First-principles data

Ag2ZnGa2S5 (space group Cm) / PET-MAD-S 1.6 (machine-learned potential) / bulk modulus B_0 64 GPa
RuCu3Al3 (space group R3m, no. 160), +1% [11-20] uniaxial strain / r²SCAN / volume 13 Å³/atom